CCSD(T) at the basis limit run on insertion AlI + H₃Si–OH → H₃Si–AlI–OH finished: complex binding energy = 39.71 kJ/mol, insertion barrier relative to separated reactants = 39.49 kJ/mol, reaction energy E_rxn = -123.85 kJ/mol